DFT results

Within r²SCAN, beta-platinum dioxide (space group Pnnm) is found to have a ρ of 11.73 g/cm^3, an energy relative to competing phases of -171 meV per atom and a crystal binding energy relative to isolated atoms of 4.41 eV atom⁻¹. In experiments on PtO2 (P-3m1), the density is 10.2 g/cm³.

Within r²SCAN, LaCoGe (space group P4/nmm) (no spin) is found to have a ρ of 7.25 g/cm^3, a crystal binding energy relative to isolated atoms of 4.72 eV atom⁻¹ and a Fermi-level density of states of 0.73 per eV per atom.

Within r²SCAN, Ra3Tm4O9 (space group R-3) is found to have a ρ of 9.29 g/cm^3 and an energy relative to competing phases of -30 meV per atom.

chalcopyrite-type LiPN2 was studied in PBE, where its ρ equals 2.88 g/cm^3 and its crystal binding energy relative to isolated atoms equals 4.70 eV atom⁻¹.